Calculated properties

We ran the study of a defect in HSE06 (with r2SCAN+rVV10's lattice and size correction) on interstitial C in α-MoO3 (Pnma) and found that its defect's donor level by HSE06, below the conduction-band bottom is 0.71 eV and its defect's deepest level by HSE06, from the nearer band edge is 1.63 eV. When Co on Al's site in Sr12Al14O33 (I-4) is calculated with the study of a defect in HSE06 (in r2SCAN's lattice), the defect's donor level by HSE06, below the conduction-band bottom is 2.76 eV, the defect's acceptor level by HSE06, above the valence-band top is 1.36 eV and the defect's deepest level by HSE06, from the nearer band edge is 1.36 eV. We ran a hydrogen-like model (on r2SCAN's band mass) on gallium-site germanium (Ge_Ga) in Ga3AlN4 (Pm) (remark: a hydrogen-like estimate) and found that its defect's donor level by HSE06, below the conduction-band bottom is 0.04 eV and its defect's deepest level by HSE06, from the nearer band edge is 0.04 eV. When antimony-site lead (Pb_Sb) in SbAsSe3 (Pnma) is calculated with the study of a defect in HSE06 (with r2SCAN+rVV10's lattice and size correction), the defect's donor level by HSE06, below the conduction-band bottom is 0.79 eV, the defect's acceptor level by HSE06, above the valence-band top is 0.21 eV and the defect's deepest level by HSE06, from the nearer band edge is 0.21 eV. When interstitial P in Ho3ONSe2 (C2/m) is calculated with the study of a defect in HSE06 (with r2SCAN's lattice and size correction) (remark: 4f levels left out), the defect's donor level by HSE06, below the conduction-band bottom is 1.79 eV, the defect's acceptor level by HSE06, above the valence-band top is 1.20 eV and the defect's deepest level by HSE06, from the nearer band edge is 1.20 eV. We ran the study of a defect in HSE06 (with r2SCAN+rVV10's lattice and size correction) on magnesium-site antimony (Sb_Mg) in Mg2CdZnSe4 (I-42m) and found that its defect's donor level by HSE06, below the conduction-band bottom is 0.60 eV, its defect's acceptor level by HSE06, above the valence-band top is 2.59 eV and its defect's deepest level by HSE06, from the nearer band edge is 0.60 eV. We ran the study of a defect in HSE06 (on r2SCAN+rVV10's structures) on F vacancy in matlockite-type SrClF (P4/nmm) and found that its defect's donor level by HSE06, below the conduction-band bottom is 1.93 eV, its defect's acceptor level by HSE06, above the valence-band top is 6.90 eV and its distance of the anion vacancy's deepest level from a band edge, by HSE06 is 1.93 eV. We ran the study of a defect in HSE06 (with r2SCAN's lattice and size correction) on an oxygen interstitial (O_i) in monoclinic ZrO2 (P2_1/c) and found that its defect's donor level by HSE06, below the conduction-band bottom is 4.26 eV, its defect's acceptor level by HSE06, above the valence-band top is 2.50 eV and its defect's deepest level by HSE06, from the nearer band edge is 2.50 eV. When gallium-site niobium (Nb_Ga) in Mg2Ga2SeS4 (P-3m1) is calculated with the study of a defect in HSE06 (on r2SCAN+rVV10's structures), the defect's donor level by HSE06, below the conduction-band bottom is 1.19 eV and the defect's deepest level by HSE06, from the nearer band edge is 0.15 eV. When tin-site thallium (Tl_Sn) in SnGe4O9 (C2) is calculated with the study of a defect in HSE06 (with r2SCAN's lattice and size correction), the defect's donor level by HSE06, below the conduction-band bottom is 4.03 eV, the defect's acceptor level by HSE06, above the valence-band top is 1.08 eV and the defect's deepest level by HSE06, from the nearer band edge is 1.08 eV. When beryllium-site tin (Sn_Be) in BeCdSi2P4 (I-4) is calculated with the study of a defect in HSE06 (with r2SCAN's lattice and size correction), the defect's donor level by HSE06, below the conduction-band bottom is 0.06 eV and the defect's deepest level by HSE06, from the nearer band edge is 0.72 eV. We ran the study of a defect in HSE06 (with r2SCAN's lattice and size correction) on indium-site vanadium in InSbSe3 (Pnma) and found that its defect's donor level by HSE06, below the conduction-band bottom is 1.62 eV, its defect's acceptor level by HSE06, above the valence-band top is 1.18 eV and its defect's deepest level by HSE06, from the nearer band edge is 0.55 eV. When titanium-site phosphorus (P_Ti) in Zr5Ti7O24 (Pc) is calculated with the study of a defect in HSE06 (with r2SCAN's lattice and size correction), the defect's donor level by HSE06, below the conduction-band bottom is 0.96 eV, the defect's acceptor level by HSE06, above the valence-band top is 4.72 eV and the defect's deepest level by HSE06, from the nearer band edge is 0.96 eV. When nitrogen-site chlorine (Cl_N) in InAl2N3 (Cmc2_1) is calculated with a hydrogen-like model (on r2SCAN's band mass) (remark: a hydrogen-like estimate), the defect's donor level by HSE06, below the conduction-band bottom is 0.04 eV and the defect's deepest level by HSE06, from the nearer band edge is 0.16 eV. We ran the study of a defect in HSE06 (with r2SCAN's lattice and size correction) on molybdenum-site niobium (Nb_Mo) in Cu4Mo5O17 (P-1) and found that its defect's donor level by HSE06, below the conduction-band bottom is 1.22 eV, its defect's acceptor level by HSE06, above the valence-band top is 0.90 eV and its defect's deepest level by HSE06, from the nearer band edge is 0.90 eV. We ran a hydrogen-like model (on r2SCAN+rVV10's band mass) on W on Bi's site in Bi4As2Se3 (P-3m1) (remark: a hydrogen-like estimate) and found that its defect's donor level by HSE06, below the conduction-band bottom is 0.00 eV and its defect's deepest level by HSE06, from the nearer band edge is 0.01 eV. We ran the study of a defect in HSE06 (on r2SCAN's structures) on zirconium-site selenium (Se_Zr) in HfZr3O8 (P1) and found that its defect's donor level by HSE06, below the conduction-band bottom is 4.17 eV, its defect's acceptor level by HSE06, above the valence-band top is 3.55 eV and its defect's deepest level by HSE06, from the nearer band edge is 1.99 eV. When barium-site lanthanum (La_Ba) in Ba3Ho2O6 (I4/mmm) is calculated with the study of a defect in HSE06 (with r2SCAN's lattice and size correction) (remark: 4f levels left out), the defect's donor level by HSE06, below the conduction-band bottom is 0.32 eV and the defect's deepest level by HSE06, from the nearer band edge is 0.32 eV. When a nickel interstitial defect (Ni_i) in zinc blende ZnSe (F-43m) is calculated with the study of a defect in HSE06 (with r2SCAN's lattice and size correction), the defect's donor level by HSE06, below the conduction-band bottom is 0.52 eV and the defect's deepest level by HSE06, from the nearer band edge is 0.52 eV. We ran the study of a defect in HSE06 (with r2SCAN+rVV10's lattice and size correction) on tellurium-site chromium (Cr_Te) in smirnite (Bi2O2(TeO3)) and found that its defect's donor level by HSE06, below the conduction-band bottom is 0.98 eV, its defect's acceptor level by HSE06, above the valence-band top is 2.31 eV and its defect's deepest level by HSE06, from the nearer band edge is 1.38 eV. When zinc-site bismuth (Bi_Zn) in chalcopyrite ZnGeSb2 is calculated with a hydrogen-like model (on r2SCAN's band mass) (remark: a hydrogen-like estimate), the defect's donor level by HSE06, below the conduction-band bottom is 0.00 eV and the defect's deepest level by HSE06, from the nearer band edge is 0.00 eV. When germanium-site vanadium in ZnAl2GeN4 (I-42m) is calculated with the study of a defect in HSE06 (with r2SCAN's lattice and size correction), the defect's donor level by HSE06, below the conduction-band bottom is 2.16 eV, the defect's acceptor level by HSE06, above the valence-band top is 3.40 eV and the defect's deepest level by HSE06, from the nearer band edge is 2.09 eV. We ran the study of a defect in HSE06 (with r2SCAN's lattice and size correction) on strontium-site zirconium (Zr_Sr) in Sr5Ga6O14 (P2_1/c) and found that its defect's donor level by HSE06, below the conduction-band bottom is 1.14 eV and its defect's deepest level by HSE06, from the nearer band edge is 1.14 eV. We ran the study of a defect in HSE06 (with r2SCAN's lattice and size correction) on a sulfur interstitial defect (S_i) in Ca2MoO5 (C2) and found that its defect's donor level by HSE06, below the conduction-band bottom is 2.20 eV, its defect's acceptor level by HSE06, above the valence-band top is 3.70 eV and its defect's deepest level by HSE06, from the nearer band edge is 2.20 eV. We ran a hydrogen-like model (on r2SCAN's band mass) on yttrium-site titanium (Ti_Y) in YTa3N6 (P2_1/m) (remark: a hydrogen-like estimate) and found that its defect's donor level by HSE06, below the conduction-band bottom is 0.00 eV and its defect's deepest level by HSE06, from the nearer band edge is 0.00 eV. When beryllium-site gallium (Ga_Be) in Be2Sn2AsP3 (C2) is calculated with a hydrogen-like model (on r2SCAN's band mass) (remark: a hydrogen-like estimate), the defect's donor level by HSE06, below the conduction-band bottom is 0.03 eV and the defect's deepest level by HSE06, from the nearer band edge is 0.03 eV. We ran the study of a defect in HSE06 (with r2SCAN's lattice and size correction) on a nickel interstitial defect (Ni_i) in CuHg2AlS4 (I-4) and found that its defect's donor level by HSE06, below the conduction-band bottom is 0.11 eV and its defect's deepest level by HSE06, from the nearer band edge is 0.11 eV. We ran a hydrogen-like model (on r2SCAN's band mass) on gallium-site germanium (Ge_Ga) in ScGa7N8 (Cm) (remark: a hydrogen-like estimate) and found that its defect's donor level by HSE06, below the conduction-band bottom is 0.03 eV and its defect's deepest level by HSE06, from the nearer band edge is 0.03 eV. When magnesium-site chromium (Cr_Mg) in karrooite (MgTi2O5) (Cmcm) is calculated with the study of a defect in HSE06 (with r2SCAN's lattice and size correction), the defect's donor level by HSE06, below the conduction-band bottom is 0.42 eV and the defect's deepest level by HSE06, from the nearer band edge is 1.98 eV. We ran the study of a defect in HSE06 (with r2SCAN's lattice and size correction) on interstitial Zr in Er4Zr3O12 (P-1) (remark: 4f levels left out) and found that its defect's donor level by HSE06, below the conduction-band bottom is 0.91 eV, its defect's acceptor level by HSE06, above the valence-band top is 4.97 eV and its defect's deepest level by HSE06, from the nearer band edge is 1.92 eV. We ran the study of a defect in HSE06 (with r2SCAN+rVV10's lattice and size correction) on indium-site molybdenum (Mo_In) in SrIn2Te2Se2 (Cccm) and found that its defect's donor level by HSE06, below the conduction-band bottom is 1.12 eV and its defect's deepest level by HSE06, from the nearer band edge is 1.06 eV. When S on C's site in 3C-SiC (F-43m) is calculated with the study of a defect in HSE06 (with r2SCAN's lattice and size correction), the defect's donor level by HSE06, below the conduction-band bottom is 0.00 eV and the defect's deepest level by HSE06, from the nearer band edge is 0.31 eV.